DFT results

Task: estimate the r2SCAN result for the 197Au Mössbauer spectrum of Ti2PdAuAl2 (P-6m2).
Answer: QS(Au) 2.17 mm/s, gold electric field gradient (Vzz) 20.4 ×10²¹ V/m² and asymmetry parameter η of the Au EFG tensor 0.00

Q: What does r2SCAN give for recoil-free γ-ray resonance absorption by gold-197 in tetragonal Zr4IrAu (P4/mmm, No. 123)?
A: The QS(Au) is -2.06 mm/s, the gold electric field gradient (Vzz) is -19.4 ×10²¹ V/m² and the asymmetry parameter η of the Au EFG tensor is 0.00.

Q: What does r2SCAN give for recoil-free γ-ray resonance absorption by iridium-193 in tetragonal Nb2IrSi2 (P4/mbm, No. 127)?
A: The QS(Ir) is 0.00 mm/s, the iridium electric field gradient (Vzz) is -0.023 ×10²¹ V/m² and the asymmetry parameter η of the Ir EFG tensor is 0.00.

Task: estimate the r2SCAN result for the 197Au Mössbauer spectrum of Ca2Pd3Au (R-3m).
Answer: QS(Au) -3.27 mm/s, gold electric field gradient (Vzz) -30.8 ×10²¹ V/m² and asymmetry parameter η of the Au EFG tensor 0.00

Q: What does r2SCAN give for recoil-free γ-ray resonance absorption by gold-197 in orthorhombic ScCuAu2 (Pmmn, No. 59)?
A: The QS(Au) is 0.47 mm/s, the gold electric field gradient (Vzz) is 4.38 ×10²¹ V/m² and the asymmetry parameter η of the Au EFG tensor is 0.08.

Task: estimate the r2SCAN result for recoil-free γ-ray resonance absorption by iridium-193 in orthorhombic EuIrIn4 (Pmma, No. 51).
Answer: QS(Ir) 0.14 mm/s, iridium electric field gradient (Vzz) 0.88 ×10²¹ V/m² and asymmetry parameter η of the Ir EFG tensor 0.47

Task: estimate the r2SCAN result for recoil-free γ-ray resonance absorption by iridium-193 in orthorhombic BaIrP (Cmce, No. 64).
Answer: QS(Ir) 7.31 mm/s, iridium electric field gradient (Vzz) 47.4 ×10²¹ V/m² and asymmetry parameter η of the Ir EFG tensor 0.06

Q: What does r2SCAN give for recoil-free γ-ray resonance absorption by iridium-193 in monoclinic La3Ir2Al4 (C2/m, No. 12)?
A: The QS(Ir) is 1.86 mm/s, the iridium electric field gradient (Vzz) is 11.1 ×10²¹ V/m² and the asymmetry parameter η of the Ir EFG tensor is 0.72.

Q: What does r2SCAN give for the 193Ir Mössbauer spectrum of FeIrAl2 (Fm-3m)?
A: The QS(Ir) is -0.23 mm/s, the iridium electric field gradient (Vzz) is -1.46 ×10²¹ V/m² and the asymmetry parameter η of the Ir EFG tensor is 0.00.

Q: What does r2SCAN give for recoil-free γ-ray resonance absorption by iridium-193 in hexagonal Mg3Ir (P63cm, No. 185)?
A: The QS(Ir) is -0.71 mm/s, the iridium electric field gradient (Vzz) is -4.41 ×10²¹ V/m² and the asymmetry parameter η of the Ir EFG tensor is 0.49.

Task: estimate the r2SCAN result for the 197Au Mössbauer spectrum of CaAu2Si (Cmcm).
Answer: QS(Au) -1.82 mm/s, gold electric field gradient (Vzz) -17.2 ×10²¹ V/m² and asymmetry parameter η of the Au EFG tensor 0.09

Task: estimate the r2SCAN result for recoil-free γ-ray resonance absorption by gold-197 in orthorhombic La2Rh3Au4 (Fmmm, No. 69).
Answer: QS(Au) -2.38 mm/s, gold electric field gradient (Vzz) -21.0 ×10²¹ V/m² and asymmetry parameter η of the Au EFG tensor 0.66

Task: estimate the r2SCAN result for recoil-free γ-ray resonance absorption by gold-197 in orthorhombic Mg6Pt2Au (Immm, No. 71).
Answer: QS(Au) 0.13 mm/s

Task: estimate the r2SCAN result for recoil-free γ-ray resonance absorption by iridium-193 in tetragonal SrLaIr4Ge4 (P4/mmm, No. 123).
Answer: QS(Ir) -0.30 mm/s, iridium electric field gradient (Vzz) -1.87 ×10²¹ V/m² and asymmetry parameter η of the Ir EFG tensor 0.54

Task: estimate the r2SCAN result for the 197Au Mössbauer spectrum of Zr2AuZn (Amm2).
Answer: QS(Au) 3.73 mm/s, gold electric field gradient (Vzz) 35.0 ×10²¹ V/m² and asymmetry parameter η of the Au EFG tensor 0.18

Task: estimate the r2SCAN result for recoil-free γ-ray resonance absorption by iridium-193 in rhombohedral CaNiIr2Al4 (R-3m, No. 166).
Answer: QS(Ir) 0.10 mm/s

Task: estimate the r2SCAN result for recoil-free γ-ray resonance absorption by iridium-193 in tetragonal Ir2CrGa (P4/mmm, No. 123).
Answer: QS(Ir) 2.62 mm/s, iridium electric field gradient (Vzz) 17.0 ×10²¹ V/m² and asymmetry parameter η of the Ir EFG tensor 0.00

Task: estimate the r2SCAN+rVV10 result for the 197Au Mössbauer spectrum of Y8AuAs3Te4 (R-3m).
Answer: QS(Au) 0.55 mm/s, gold electric field gradient (Vzz) 5.18 ×10²¹ V/m² and asymmetry parameter η of the Au EFG tensor 0.00

Q: What does r2SCAN give for recoil-free γ-ray resonance absorption by gold-197 in tetragonal VPd6Au (P4/mmm, No. 123)?
A: The QS(Au) is 0.41 mm/s, the gold electric field gradient (Vzz) is 3.90 ×10²¹ V/m² and the asymmetry parameter η of the Au EFG tensor is 0.00.

Task: estimate the r2SCAN+rVV10 result for recoil-free γ-ray resonance absorption by gold-197 in monoclinic AuGaTe (P21/c, No. 14).
Answer: QS(Au) 3.64 mm/s, gold electric field gradient (Vzz) 33.4 ×10²¹ V/m² and asymmetry parameter η of the Au EFG tensor 0.42

Task: estimate the r2SCAN+rVV10 result for recoil-free γ-ray resonance absorption by gold-197 in orthorhombic BaLaAuS3 (Cmcm, No. 63).
Answer: QS(Au) -1.45 mm/s, gold electric field gradient (Vzz) -12.6 ×10²¹ V/m² and asymmetry parameter η of the Au EFG tensor 0.72

Task: estimate the r2SCAN result for recoil-free γ-ray resonance absorption by iridium-193 in tetragonal La5Ir2Au (I4/mcm, No. 140).
Answer: QS(Ir) -1.81 mm/s, iridium electric field gradient (Vzz) -10.8 ×10²¹ V/m² and asymmetry parameter η of the Ir EFG tensor 0.75

Task: estimate the r2SCAN result for recoil-free γ-ray resonance absorption by iridium-193 in hexagonal Sc3Ir2PdSn3 (P-62m, No. 189).
Answer: QS(Ir) 5.15 mm/s, iridium electric field gradient (Vzz) 33.4 ×10²¹ V/m² and asymmetry parameter η of the Ir EFG tensor 0.00

Task: estimate the r2SCAN result for recoil-free γ-ray resonance absorption by gold-197 in tetragonal Cu4AuZn4 (I4/mmm, No. 139).
Answer: QS(Au) -0.35 mm/s, gold electric field gradient (Vzz) -3.28 ×10²¹ V/m² and asymmetry parameter η of the Au EFG tensor 0.00